compound & symmetry & functional & remark & result \\
\hline
Sr$_4$SnN$_4$ & No. 2 & r²SCAN & - & stiffness coefficient c$_{24}$ 7.3 GPa; stiffness coefficient c$_{25}$ 12.5 GPa; stiffness coefficient c$_{26}$ -0.9 GPa; stiffness coefficient c$_{34}$ -8.1 GPa; stiffness coefficient c$_{35}$ -1.6 GPa; stiffness coefficient c$_{36}$ -0.2 GPa \\
C13H15ClN2O & P21 & r2SCAN+rVV10 & - & modulus of rigidity 6.7 GPa; elastic modulus 17.3 GPa; ν 0.29; calculated density 1.46 g cm⁻³; modulus of hydrostatic compression 13.4 GPa; universal anisotropy index A^U 1.9 \\
Bi$_2$Cu$_2$ScO$_4$Se$_2$ & No. 139 & r2SCAN+rVV10 & - & interband ε$_2$ at 3 eV 4.9; interband ε$_2$ at 5 eV 7.3 \\
Ba$_2$MgAg$_3$Al$_4$ & No. 115 & r²SCAN & metallic, and in good metals electrons carry most of the heat & B/G ratio 2.54; longitudinal speed of sound 3.94 km s⁻¹; v$_t$ 2.00 km s⁻¹; average sound speed v$_{avg}$ 2.25 km s⁻¹; T$_D$ 231 K; κ$_{min}$ 0.53 W/m·K \\
Cs$_2$AgZn$_2$F$_7$ & No. 139 & r²SCAN & - & E$_f$ -2.48 eV/atom \\
TmCo6Ge6 & P6/mmm & r²SCAN & - & calculated density 9.29 g cm⁻³ \\
Y$_3$Pd$_{20}$P$_6$ & No. 225 & r²SCAN & - & mean Bader charge on yttrium atoms 1.83 e; mean Bader charge on palladium atoms -0.25 e; mean Bader charge on phosphorus atoms -0.08 e \\
Mg$_7$InGa$_5$ & No. 44 & r²SCAN & - & 450 nm reflectance 83 %; 550 nm reflectance 83 %; 633 nm reflectance 84 %; 650 nm reflectance 85 % \\
MgNi$_2$In$_2$ & No. 59 & r²SCAN & - & L* (CIELAB colour) 73; CIELAB a* 14; CIELAB b* (+ yellow, − blue) -1; C* 14 \\
CaCm$_2$Te$_4$ & No. 10 & r2SCAN+rVV10 & - & mean Ca Bader volume 14.8 Å³; average Bader volume of Cm 21.9 Å³; mean Te Bader volume 46.9 Å³ \\
CsEuP$_4$O$_{12}$ & No. 14 & r²SCAN & - & J$_s$ 0.28 T \\
MoPt2Ge2Si & Pmc21 & r²SCAN & - & distance between the nearest platinum and silicon atoms 2.41 Å; distance between the nearest platinum and germanium atoms 2.45 Å; distance between the nearest molybdenum and silicon atoms 2.54 Å \\
Ca2Pt7Al12 & P-6 & r²SCAN & - & unscreened plasma energy of the conduction electrons 3.77 eV; smallest principal value of unscreened ħω_p 2.48 eV; lowest plasmon excitation energy 17.56 eV; negative of the ratio of the real to the imaginary part of the permittivity at 633 nm 0.20; solar absorptance α$_s$ (opaque) 39 %; light transmittance τ$_v$ of a 10 nm layer 27 % \\
GdInBr$_6$ & No. 5 & r2SCAN+rVV10 & - & hole mass along an axis tilted 14° from [101] 0.93 m_e; hole mass along an axis tilted 12° from [10$\bar{1}$] 3.8 m_e; hole effective mass along [010] 9.9 m_e \\
Ba$_3$TaP$_4$ & No. 62 & r2SCAN+rVV10 & - & atomic volume 28.9 Å^3/atom \\
sulvanite-type copper vanadium telluride & - & r2SCAN+rVV10 & - & mean Bader charge on copper atoms 0.14 e; mean Bader charge on vanadium atoms 1.17 e; mean Bader charge on tellurium atoms -0.40 e \\